At the HSE06 level, Sr3B2O6 (R-3c, no. 167) shows a calculated minimum direct band gap of 6.303 eV.

At the DD-RSH-CAM level, 21H-SiC (+3% biaxial strain in the (0001) plane) shows a calculated minimum direct band gap of 3.881 eV. Measurements on unstrained SiC (cubic, F-43m) find a smallest direct gap of 6.0 eV (300 K).

At the GW (G₀W₀@HSE06) level, In4Ga2P5As (P3m1, no. 156) shows a calculated minimum direct band gap of 1.137 eV.

At the HSE06 level, Sn2Si5C (I-4) shows a calculated minimum direct band gap of 0.908 eV.

At the CAM-B3LYP level, Na2H11PO8 (Pmn2_1, no. 31) (+1.5% uniaxial strain along [100]) shows a calculated minimum direct band gap of 10.35 eV.

At the HSEsol level, YScGe2O7 (C2) shows a calculated minimum direct band gap of 5.786 eV and a directional harmonic mean hole mass ⟨1/m_h*⟩⁻¹ of 1.719 m₀.

According to HSE06, Al4B3P3As4 (R3m, no. 160) (+1.5% uniaxial strain along [0001], other dimensions held) has a calculated minimum direct band gap of 1.319 eV.

At the HSE06+D3 level, GaBiS (C2/m, no. 12) (+1% biaxial strain in the (100) plane) shows a calculated minimum direct band gap of 0.824 eV, an elastic strain energy of 0.776 meV atom⁻¹ and a half-trace of the in-plane stress tensor (compression negative) of 0.515 GPa.

According to WC, CsY2TlSe4 (P-6m2) has a calculated minimum direct band gap of 2.361 eV.

According to LDA, K4Li2AlGaP4 (I222, no. 23) (at 8 GPa) has a calculated minimum direct band gap of 1.893 eV.

According to PBEsol, ordered ZnSe0.2Te0.8 (I-4m2, no. 119) has a calculated minimum direct band gap of 1.089 eV.

At the HSE06 level, Ni6SiC2F6 (P-31m, no. 162) shows a calculated minimum direct band gap of 0.648 eV.

According to r²SCAN+D3(BJ), C4H12F4O2Se2Sn2 (P-1) (at 8 GPa) has a calculated minimum direct band gap of 3.774 eV.

According to HSE06, Mg2Hg5STe6 (Cm, no. 8) has a calculated minimum direct band gap of 0.675 eV.

According to mBJ, KRhSe2 (R-3m) (+2% uniaxial strain along [0001], other dimensions held) has a calculated minimum direct band gap of 1.728 eV.

At the mBJ level, Ti4Co3IrBi4 (P-43m, no. 215) shows a calculated minimum direct band gap of 0.605 eV.